Computed values

crystal; space group; system; method; remark; energy relative to the Imm2 ordering [meV atom⁻¹]
Na3BrI2; Cc; -; r²SCAN; doubtful: it includes the strain energy of another functional's geometry; -0.599
antimony arsenide (SbAs); Pmma; Pmma order with 33% unlike pairs; rev-vdW-DF2; -; 73.06
NbVN2; Pmm2; -; PET-OMat-S (machine-learned potential); -; 18.27
ordered Ba2.5Sr1.5CaZn; I4mm; I4mm order with 53% unlike pairs; r2SCAN+SOC; doubtful: it includes the strain energy of another functional's geometry; 8.827
SrPbHf2O6; Pmma; Pmma order with 67% unlike pairs; WC; doubtful: it includes the strain energy of another functional's geometry; 0.479
Rb2PdSSe; Cm; -; r²SCAN; -; -0.257
RbKMg2BiSb; Amm2; -; rMS-RPBEl; doubtful: it includes the strain energy of another functional's geometry; -0.424
Hg3S2Te; Cc; Cc order; Stillinger-Weber (force field); -; 0.680
ordered K0.5Na0.5CuS; Cm; Cm order with 64% unlike pairs; r²SCAN; -; 0.005
Li3Y3Pd2PtSi3; Cm; Cm order; r²SCAN; doubtful: it includes the strain energy of another functional's geometry; -0.172
Cu2SiSe3; Cc; -; PET-OMAD-S (machine-learned potential); -; -2.313
Ag2GeS3; Cc; -; SOGGA; doubtful: it includes the strain energy of another functional's geometry; -16.41
Cd2SnZn2Te5; Cm; Cm order with 53% unlike pairs; HSE06; doubtful: it includes the strain energy of another functional's geometry; 2.600
ordered Zr0.5Ti0.5AsSe; C2/m; -; vdW-DF-cx; doubtful: it includes the strain energy of another functional's geometry; 0.329
W2SSe3; P3m1; -; HSE06+D3(BJ); doubtful: it includes the strain energy of another functional's geometry; 2.779
Ge2SnSSe2; C2; C2 order with 50% unlike pairs; OFR2; doubtful: it includes the strain energy of another functional's geometry; -0.895